DFT results

Q: What does DFT (PBE) give for Pt2Rh (space group No. 71)?
A: The mass density is 18.09 g cm⁻³, the average nearest-neighbor distance is 2.756 Å, the a is 2.778 Å, the lattice parameter b is 3.916 Å, the lattice parameter c is 8.321 Å and the average Rh-site bond length (12 nearest neighbors) is 2.772 Å.

Task: estimate the DFT (PBEsol) result for AlGaZnO4 (space group Imma).
Answer: mass density 5.394 g cm⁻³, average nearest-neighbor distance 1.937 Å, a 5.774 Å, lattice parameter b 5.849 Å, lattice parameter c 8.243 Å and average Al-site bond length (6 nearest neighbors) 1.928 Å

Q: What does DFT (PBE) give for AlO2Tl (space group No. 227)?
A: The mass density is 6.594 g cm⁻³, the average nearest-neighbor distance is 2.154 Å, the a is 8.096 Å and the average Tl-site bond length (20 nearest neighbors) is 3.416 Å.

Task: estimate the rev-vdW-DF2 result for HPbSbSn (space group No. 38).
Answer: mass density 7.991 g cm⁻³, average nearest-neighbor distance 2.717 Å, a 3.253 Å, lattice parameter b 3.246 Å, lattice parameter c 17.66 Å and average H-site bond length (4 nearest neighbors) 2.306 Å

Task: estimate the DFT (PBEsol) result for Ni4PdZr (space group No. 216).
Answer: mass density 9.556 g cm⁻³, average nearest-neighbor distance 2.497 Å, a 6.698 Å and average Pd-site bond length (16 nearest neighbors) 2.807 Å

Task: estimate the DFT (PBE) result for cubic strontium titanate.
Answer: mass density 4.988 g cm⁻³, average nearest-neighbor distance 2.132 Å, a 3.938 Å and average Sr-site bond length (12 nearest neighbors) 2.785 Å
As measured, SrTiO3 (Pm-3m) has a density of 5.13 g/cm³ (isometric, single crystal) and a = 3.9 Å (cubic).

Task: estimate the r2SCAN meta-GGA result for perovskite F3FeRb (remark: not the ground state).
Answer: mass density 4.602 g cm⁻³, average nearest-neighbor distance 2.248 Å, a 4.152 Å and average Fe-site bond length (6 nearest neighbors) 2.076 Å
In experiments on it, a = 4.174 Å (perovskite).

Task: estimate the DFT (PBE) result for Bi2GaY (space group No. 156).
Answer: mass density 6.080 g cm⁻³, average nearest-neighbor distance 2.869 Å, a 4.719 Å, lattice parameter c 8.166 Å and average Bi-site bond length (4 nearest neighbors) 2.953 Å